| Formula | Symmetry | Functional | Formation energy per atom [eV per atom] |
|---|---|---|---|
| Hf5Sc2RbN8 | No. 194 | r2SCAN | -1.86 |
| Re3MgCa2 | No. 194 | r2SCAN | 0.23 |
| Ta32BeSr7O88 | No. 143 | r2SCAN | -3.19 |
| V6Mg4Ca5O24 | No. 5 | HSE06 | -2.82 |